{"formula": "intermetallic Ta3Mo", "sg": "Immm, orthorhombic", "xc": "EAM (force field)", "atomic volume [Å³/atom]": 17.4}
{"formula": "K2MgSiTe4", "sg": "I-4", "xc": "PET-MAD-S 1.6 (machine-learned potential)", "atomic volume [Å³/atom]": 36.9}
{"formula": "indium gallium arsenide (In2Ga5As7)", "sg": "R3m, rhombohedral", "xc": "MACE-MPA-0+D3(BJ) (machine-learned potential)", "atomic volume [Å³/atom]": 24.5}
{"formula": "CdZn5S3Se3", "sg": "P3m1, trigonal", "xc": "PBEsol+U", "atomic volume [Å³/atom]": 21.3}